DFT results

| Formula | Space group | Case | Functional | Remark | Result |
|---|---|---|---|---|---|
| Nb2O2F3 | C2/c | - | DFT (PBE) | doubtful | electronic density of states near the Fermi level (within about 0.4 eV) 0.395 states/eV per atom |
| Ta$_{3}$Ge | Pm$\bar{3}$m | - | r2SCAN meta-GGA | doubtful | mean Fermi speed 3.313 10⁵ m/s |
| KScO$_{2}$ | R$\bar{3}$m | -1.5% uniaxial strain along [1-100] | PET-MAD-S 1.6 (machine-learned potential) | - | softest optical mode frequency at q = 0 (negative if unstable) 122.4 1/cm |
| BaSr$_{2}$Zr$_{3}$O$_{9}$ | P4/mmm | - | rigid-ion Morse (force field) | - | elastic modulus C$_{44}$ 74.28 GPa; Poisson's ratio (Voigt–Reuss–Hill average) 0.264; isotropic aggregate V$_{P}$ 7.536 km/s; transverse elastic wave velocity in the polycrystal 4.267 km/s; Debye temperature from elastic wave velocities 579.1 K |